We ran DFT (PBEsol) on zinc blende GaN with Cr on 4.17% of the cation sites (stress-free, one quasi-random Ga46Cr2N48 cell) (remark: not checked against measurements) and found that its lattice constant a is 4.500 Å.
We ran r²SCAN+rVV10 on the removal of one surface atom as GaF3(g) on OH-terminated β-Ga2O3(010) (5.8 terminal and 5.8 bridging groups per nm²) with 5.8 HF adsorbed per nm² (simulation cell with a 1.37 nm² cross-section parallel to the surface) (remark: not checked against measurements; an upper bound; the starting surface has a lower form) and found that its removal energy (at the easiest site found, with any ligands taken from the surface) is 5.02 eV.